First-principles data

C10H10N12O2Zn (P21/c)
functional: r2SCAN+rVV10
distance to the next valence band: 0.00 eV

orthorhombic CeBeSc₂N₄ (No. 63)
functional: r²SCAN
distance to the next valence band: 0.33 eV

monoclinic RbNa₂InBr₄ (No. 10)
functional: r2SCAN+rVV10
distance to the next valence band: 1.36 eV

triclinic MoSe₃SBr (No. 2)
functional: r2SCAN+rVV10
distance to the next valence band: 0.25 eV

monoclinic C₂H₆OS (No. 14)
functional: r2SCAN+rVV10
distance to the next valence band: 0.00 eV

cubic Na3Sb (Fm-3m)
functional: r2SCAN+rVV10
distance to the next valence band: 0.00 eV

Li2WO3(TeO3) (P21/c)
functional: r²SCAN
distance to the next valence band: 0.00 eV

rhombohedral Cs₄PrAc₃S₈ (No. 166)
functional: r2SCAN+rVV10
distance to the next valence band: 0.00 eV